DFT (r2SCAN) predicts that a $\mathrm{V_{Se}}^{0}$ center (site 2 of 2) in Cd$_{6}$SSe$_{2}$Te$_{3}$ (space group Cm, #8) (36-atom cell) has a mean outward NN displacement Δr around the defect of -0.186 Å and a largest host-atom relaxation distance of 0.901 Å.
DFT (r2SCAN) gives a $\mathrm{V_{Ga}}^{0}$ center in Bi$_{4}$Ca$_{2}$Ga (space group I4/mmm, #139) (28-atom cell) a mean outward NN displacement Δr around the defect of -0.025 Å and a largest host-atom relaxation distance of 0.037 Å.
DFT (r2SCAN) gives a $\mathrm{V_{Se}}^{0}$ center in ordered MgSe$_{0.5}$Te$_{0.5}$ (space group R$\bar{3}$m, #166) (52-atom cell) a mean outward NN displacement Δr around the defect of -0.024 Å and a largest host-atom relaxation distance of 0.051 Å.
DFT (r2SCAN) predicts that a $\mathrm{V_{Mn}}^{0}$ center in B$_{2}$Mn$_{2}$Y (space group I4/mmm, #139) (25-atom cell) has a mean outward NN displacement Δr around the defect of 0.174 Å and a largest host-atom relaxation distance of 0.176 Å.
DFT (r2SCAN) gives a $\mathrm{Ga_{B}}^{0}$ center (site 1 of 3) in BGaP$_{2}$ (space group Pm, #6) (24-atom cell) a mean outward NN displacement Δr around the defect of 0.193 Å and a largest host-atom relaxation distance of 0.236 Å.
DFT (r2SCAN) gives a neutral Pd vacancy (next to 3 Au, 6 Pd and 3 Zn) in Pd5Au2Zn2 (space group C2/m) (36-atom cell) a mean outward NN displacement Δr around the defect of -0.030 Å and a largest host-atom relaxation distance of 0.148 Å.
DFT (r2SCAN) predicts that a neutral Ca vacancy in CaZn (space group Cmcm) (24-atom cell) has a mean outward NN displacement Δr around the defect of 0.075 Å and a largest host-atom relaxation distance of 0.223 Å.
r²SCAN+D3(BJ) gives a $\mathrm{V_{S}}^{0}$ center (site 5 of 7) in ordered MoS$_{1.75}$Se$_{0.25}$ (space group P3m1, #156) (36-atom cell) a mean outward NN displacement Δr around the defect of -0.007 Å and a largest host-atom relaxation distance of 0.080 Å.
DFT (r2SCAN) gives a neutral Sb vacancy in Sr3Ca2Sb3 (space group P63/mcm) (32-atom cell) a mean outward NN displacement Δr around the defect of 0.020 Å and a largest host-atom relaxation distance of 0.223 Å.
DFT (r2SCAN) predicts that a $\mathrm{Ag_{In}}^{0}$ center in AgAuCaIn (space group F$\bar{4}$3m, #216) (32-atom cell) has a mean outward NN displacement Δr around the defect of -0.005 Å and a largest host-atom relaxation distance of 0.027 Å.
DFT (r2SCAN) predicts that a $\mathrm{Te_{S}}^{0}$ center (site 1 of 2) in S$_{6}$SeSn$_{4}$Te (space group R3m, #160) (24-atom cell) has a mean outward NN displacement Δr around the defect of 0.060 Å and a largest host-atom relaxation distance of 0.097 Å.
DFT (r2SCAN) predicts that a $\mathrm{V_{Pd}}^{0}$ center in AgPd$_{2}$Y$_{5}$ (space group Fmmm, #69) (32-atom cell) has a mean outward NN displacement Δr around the defect of 0.008 Å and a largest host-atom relaxation distance of 0.056 Å.